Computed values

Ge3SeTe2 [P-3m1] by DFT (PBEsol) (remark: doubtful: the gap is so narrow that the bands may be inverted) -> CBM effective mass 0.03 mₑ